First-principles data

* Si dangling-bond defect of the Si_2O≡Si type near the interface of HfO2 on Si(001), 0.4 Å into the Si from interface 1, the upper (001) face of Si against HfO2, total charge 0, reaction: Si-F + H2O → Si-OH + HF: hybrid DFT (HSE06) (remark: one path at one site in one model; an end point may not be fully relaxed; the climb out of an intermediate well exceeds this barrier; more than one step, with one saddle converged; not checked against measurements) reverse activation energy 0.06 eV
* Ge(111) with a single hydrogen atom chemisorbed on each first-layer germanium atom, etch step (*Ge)GeH3 + *Ge-H → *Ge + *Ge + GeH4(g) (GeH4 leaving, with a neighbour's H; once the site has reacted with 2 H2), periodic slab with a lateral area of 1.25 nm²: r2SCAN+rVV10 (remark: this method missed its lab check on barriers; may include the relief of strain in an etched pit) reverse barrier height measured from the adsorbed product state 0.42 eV
* a Ga dangling bond (backed by three N) near the interface of Al2SiO5 on GaN(0001), 0.9 Å into the GaN from interface 1, the Ga face, (0001), of GaN against Al2SiO5, total charge 0, reaction: among the atoms of Ga• + H2, a step that breaks H-H and forms Ga-H: LC-ωPBE (remark: one path at one site in one model; a more direct path may be much lower; the end was held apart, and is no minimum; not checked against measurements) reverse activation energy 0.17 eV
* Si(111), with one H on each top Si atom, etch step (*Si)SiI3 + HI(g) → *SiH + SiI4(g) (HI breaking the last Si-Si back bond; once the site has reacted with 2 HI), 1.15 nm² cell: rev-vdW-DF2//r2SCAN+rVV10 (remark: r2SCAN+rVV10 missed its lab check on barriers; a lower path may exist; may include the relief of strain in an etched pit; other bonds change too) reverse barrier height measured from the adsorbed product state 2.03 eV